DFT results

formula & case & theory & remark & adsorption energy of the intact molecule, negative when bound [eV] \\
\hline
amorphous SiO2 with 4.1 OH per nm² & MoO2Cl2 adsorbed on a full inhibitor layer of tris(dimethylamino)(methyl)silane (bound by SiMe(NMe2)3 + H* → SiC5H15N2* + C2H7N; 1.4 per nm²), less one molecule per cell,, 1.45 nm² cell & rev-vdW-DF2//r²SCAN+rVV10 & not checked against measurements; one patch of a glass that a learned potential made; the slab has a lower form & -0.67 \\